{"compound": "zinc-blende GeSi", "space_group": "F-43m", "system": "O on Ge's site, ordered model, charge -1, 1 unpaired electron, O relaxed off the site, like an interstitial beside a vacancy", "method": "hybrid DFT (HSE06)", "remark": "from a small supercell, whose images affect the defect strongly", "on-site IFC of O (softest axis) [eV/Å²]": 2.5, "on-site force constant of O along the intermediate principal axis [eV/Å²]": 5.0, "largest eigenvalue of the on-site force-constant matrix of O [eV/Å²]": 38.5}